Calculated properties

Task: estimate the r²SCAN result for a dilute Sr solute in MgZr3N4 in I4/mmm.
Answer: enthalpy of solution of Sr substituting for Mg 0.23 eV, enthalpy of solution of Sr substituting for Mg at the solubility limit 1.60 eV and change in supercell volume on replacing one magnesium atom with strontium 10.8 Å³